With PBE, we obtain for MnCoPt$_3$Pd$_3$ (#115) a N(E) within ~0.2 eV of E$_F$ of 1.144 states/eV per atom, a spin polarization P close to the Fermi level of -24.71 % and a maximum site-projected spin moment of 3.855 μB. Calculations on a sheet of Pt2STe with LDA yield a N(E) within ~0.2 eV of E$_F$ of 0.552 states/eV per atom. With PBEsol, we obtain for LiFeP (P4/nmm) (+1.5% uniaxial strain along [110]) a N(E) within ~0.2 eV of E$_F$ of 0.511 states/eV per atom, a strain energy of 1.759 meV/atom and a uniaxial normal stress (compression negative) of 2.895 GPa. Calculations on Mn$_2$TlP$_3$ (#187) (at p = 9 GPa) with r2SCAN yield a N(E) within ~0.2 eV of E$_F$ of 0.486 states/eV per atom, a spin polarization P close to the Fermi level of -15.50 % and a maximum site-projected spin moment of 2.040 μB.